{"compound": "orthorhombic AlGaMgO4", "space_group": "#74", "system": "neutral O vacancy, O-rich", "method": "r²SCAN", "E_f [eV]": 6.11}
{"compound": "rhombohedral As15BeIn15S", "space_group": "#160", "method": "HSEsol", "D_calc [g cm⁻³]": 5.62, "E_hull (compound itself excluded from the hull) [meV atom⁻¹]": 46}
{"compound": "monoclinic S7V4", "space_group": "#12", "method": "r2SCAN+rVV10", "ΔH_f [eV per atom]": -1.11}
{"compound": "trigonal ClCu3S", "space_group": "#156", "system": "no spin", "method": "r2SCAN+rVV10", "ΔH_f [eV per atom]": -0.14}
{"compound": "(012)-oriented monoclinic GeNi2PSr2 surface", "space_group": "#4", "system": "no spin", "method": "r²SCAN", "surface formation energy [J/m^2]": 1.03}
{"compound": "(01-12)-oriented rhombohedral In3Te2 surface", "space_group": "#166", "method": "r2SCAN+rVV10", "surface formation energy [J/m^2]": 0.44}
{"compound": "(100)-oriented monoclinic Pd2SiZn surface", "space_group": "#4", "system": "sites: 1", "method": "RPA, on RPBE's structures", "RPA adsorption energy of H [eV]": 0.04}
{"compound": "cubic La4Sn3", "space_group": "#220", "system": "elements: metals", "method": "r²SCAN", "minimum anti-site pair energy [eV]": 4.29}
{"compound": "orthorhombic IrPd2Sb2Te", "space_group": "#62", "method": "r²SCAN", "calculated band gap [eV]": 0.00}
{"compound": "(21-31)-oriented hexagonal Pb2Sc surface", "space_group": "#180", "method": "r²SCAN", "surface formation energy [J/m^2]": 0.63}
{"compound": "orthorhombic perovskite scandium orthoaluminate", "system": "K in an interstitial position", "method": "the study of a defect (r2SCAN, against HSE06's band edges, with one trapped carrier's self-interaction removed)", "ΔH_f of the defect at E_F = E_VBM + E_g/2 in its most favorable growth limit [eV]": 9.60}
{"compound": "monoclinic KC2HO2N10·H2O", "space_group": "#14", "method": "r²SCAN", "elongation of the equilibrium crystal habit": 1.92, "flatness of the equilibrium crystal shape": 2.82, "Wulff-averaged surface energy [J/m^2]": 0.14, "energy of formation of a 5 nm nanocrystal [eV per atom]": -0.090, "equilibrium crystal shape (ECS) sphericity Ψ": 0.62}
{"compound": "hexagonal K2P3Pt3", "space_group": "#193", "method": "a learned potential, on a structure that the potential relaxed and DFT didn't", "volume after relaxation with a machine-learning interatomic potential instead of DFT [Å^3/atom]": 24.65, "MLIP formation energy (MLIP-relaxed structure, no DFT relaxation) [eV per atom]": -0.437, "machine-learned force field energy above the hull of competing phases (MLFF-optimised geometry, not optimised by DFT) [meV atom⁻¹]": 148}
{"compound": "SnO2", "space_group": "Pbcn", "system": "(112) surface", "method": "r2SCAN+rVV10", "surface formation energy [J/m^2]": 1.74}
{"compound": "(110)-oriented cubic AlCu2Ti surface", "space_group": "#225", "method": "r²SCAN", "surface formation energy [J/m^2]": 1.96}
{"compound": "Mo2O5F2", "space_group": "P1", "method": "r2SCAN+U+rVV10", "magnetic moment [μB/atom]": 0.00}